Crystal & Symmetry & System & Theory & Remark & Result \\
\hline
MgZn6O7 & Cm & +1% biaxial strain in the (001) plane & RPBE & - & hole mass (harmonic mean over directions) 0.612 m_e \\
ZrCaNa$_{2}$O$_{4}$ & P$\bar{1}$ & - & GGA-PBEsol & doubtful & hole mass (harmonic mean over directions) 1.408 m_e \\
AlB5N6 & R32 & -1.6% uniaxial strain along [11-20] & GFN1-xTB (tight binding) & doubtful: it relaxed to a cell whose proportions differ from the given one's by over 8% & hole mass (harmonic mean over directions) 3.072 m_e; energy relative to the unstrained cell -11.83 meV/atom; uniaxial stress, positive in tension 0.946 GPa \\
KLiNb2Se4 & P-3m1 & - & GGA-PBEsol & - & hole mass (harmonic mean over directions) 0.605 m_e \\
ZrAl$_{2}$PbO$_{6}$ & P4/mmm & - & GGA-PBEsol & doubtful & hole mass (harmonic mean over directions) 0.456 m_e \\
dolomite-type MgCdC2O6 & R-3 & - & GGA-PBE & doubtful & hole mass (harmonic mean over directions) 2.985 m_e \\
Al$_{8}$P$_{7}$As & Pmm2 & ε_[010] = -1%, uniaxial & GGA-PBE & - & hole mass (harmonic mean over directions) 0.336 m_e; energy relative to the unstrained cell 0.852 meV/atom; uniaxial stress, positive in tension -1.247 GPa \\
ScYSi$_{2}$O$_{7}$ & C2 & (100) plane strained biaxially by +1.6% & RPBE & doubtful & hole mass (harmonic mean over directions) 3.325 m_e \\
defect chalcopyrite ZnGa2Se4 & I-4 & +1.5% shear strain between [110] and [001] & optB88-vdW & - & hole mass (harmonic mean over directions) 0.281 m_e; energy relative to the unstrained cell 0.671 meV/atom; shear stress 0.535 GPa \\
Ti$_{2}$BiKO$_{6}$ & Fm$\bar{3}$m & under 4 GPa pressure & GLLB-SC & doubtful & hole mass (harmonic mean over directions) 1.623 m_e \\
LaNaSeTe & R3m & - & GGA-PBEsol & - & hole mass (harmonic mean over directions) 0.622 m_e \\
B$_{3}$PAsSb & P3m1 & - & GGA-PBE & - & hole mass (harmonic mean over directions) 0.252 m_e; shear modulus (Hill average) 111.5 GPa; Young's modulus (Hill average) 257.4 GPa; elastic constant C11 279.1 GPa; elastic constant C12 49.13 GPa \\
HfMgO$_{3}$ & P4mm & in the unit cell of MgTiO$_{3}$ & GGA-PBEsol & doubtful & hole mass (harmonic mean over directions) 1.420 m_e \\
TaBiPb$_{2}$O$_{6}$ & Pmm2 & - & LDA & - & hole mass (harmonic mean over directions) 1.396 m_e \\
ScSbO$_{4}$ & Cmmm & sheared by +5.4% between the [001] and [010] axes & GGA-PBE & doubtful: the differences between the cells may be largely numerical noise or rounding & hole mass (harmonic mean over directions) 1.742 m_e \\
InGa2AlO6 & R3 & - & r²SCAN & - & hole mass (harmonic mean over directions) 1.706 m_e \\
Pb2ZrSnO6 & P4mm & -2.25% biaxial strain in the (100) plane, other dimensions held & GGA-PBEsol & - & hole mass (harmonic mean over directions) 0.810 m_e; energy relative to the unstrained cell 17.34 meV/atom; mean in-plane stress, positive in tension -8.888 GPa \\
Mo$_{3}$WSSe$_{7}$ & - & ultrathin sheet, in-plane ε$_{xx}$ = ε$_{yy}$ = +2% & r²SCAN & - & hole mass (harmonic mean over directions) 2.224 m_e; energy relative to the unstrained cell 10.94 meV/atom; mean in-plane stress, positive in tension 2.796 N/m \\
SnMg$_{2}$Se$_{6}$S & - & ultrathin sheet & vdW-DF & doubtful & hole mass (harmonic mean over directions) 3.734 m_e \\
TiZrHf$_{2}$O$_{8}$ & P2/m & uniaxial ε_[001] = +1.5%, ε$_{⊥}$ = 0 & WC & - & hole mass (harmonic mean over directions) 1.980 m_e \\
ZrSi$_{4}$C$_{5}$ & P3m1 & - & GGA-PBE & - & hole mass (harmonic mean over directions) 0.525 m_e \\
In$_{3}$Se$_{2}$S & Cm & (001) plane strained biaxially by -3% & PBE+D3(BJ) & - & hole mass (harmonic mean over directions) 0.261 m_e; energy relative to the unstrained cell 13.63 meV/atom; mean in-plane stress, positive in tension -2.667 GPa \\
AlGa$_{3}$As$_{3}$Sb & Pmm2 & - & r2SCAN+D3(BJ) & - & hole mass (harmonic mean over directions) 0.151 m_e \\
ZnCdS$_{2}$ & P3m1 & (0001) plane strained biaxially by +1% & GGA-PBEsol & - & hole mass (harmonic mean over directions) 0.395 m_e; energy relative to the unstrained cell 1.299 meV/atom; mean in-plane stress, positive in tension 1.119 GPa \\